Calculated properties

crystal, symmetry, functional, result, lab value
InGaS, P4/nmm, r2SCAN+rVV10, magnetic moment 0.00 μB per atom, -
Au2WSiTe5, "P-4m2, tetragonal", r2SCAN+rVV10, average volume per atom 25.4 Å³ per atom, -
LiAg2F6, "C2/c, monoclinic", r²SCAN, shear modulus of elasticity 21 GPa; Young's modulus 57 GPa, -
Tl7InO12, "R-3, rhombohedral", HSE06 with spin-orbit coupling, calculated band gap 0.46 eV, -
In2S3 (indium(III) sulfide), "P-31m, trigonal", r2SCAN+rVV10, formation energy -0.71 eV atom⁻¹, In2S3 (I41/amd): formation enthalpy = -355.6 kJ/mol (298 K)
AuTaO4, "Pbcm, orthorhombic", r²SCAN, magnetic moment 0.00 μB per atom, -
MoTe, "P-1, triclinic", r2SCAN+rVV10, density ρ 8.01 g/cc; energy above the lowest-energy combination of other phases 136 meV/atom; cohesive energy 4.37 eV atom⁻¹; D(EF) 0.02 per eV per atom, -
Ag3VO4 (silver orthovanadate), "Pna2_1, orthorhombic", HSEsol, formation energy -1.11 eV atom⁻¹, -
MgV2O3, "C2/m, monoclinic", HSE, formation energy -2.58 eV atom⁻¹, -
Ir2VO7, Pnma, r2SCAN+rVV10, magnetic moment 0.00 μB per atom, -
MgV3O9, "C2/c, monoclinic", r²SCAN, density ρ 2.58 g/cc; energy above the lowest-energy combination of other phases 131 meV/atom; cohesive energy 5.57 eV atom⁻¹, -
In2VAsSe6, "Pc, monoclinic", r2SCAN+rVV10, formation energy -0.57 eV atom⁻¹, -